interstitial H in amorphous InGaZnO4 (168-atom sample no. 5) was studied in HISS + transition-state theory with r2SCAN prefactors (remark: a learned potential made the glass; the activation energy is too high, to judge by measurements; the highest saddle's energy is only estimated), where its log10(D [cm²/s]) (q = +1, T = 100 °C) equals -18.2, its log10(D [cm²/s]) (q = +1, T = 200 °C) equals -14.8, its log10(D [cm²/s]) (q = +1, T = 300 °C) equals -12.6 and its log10(D [cm²/s]) (q = +1, T = 400 °C) equals -11.0.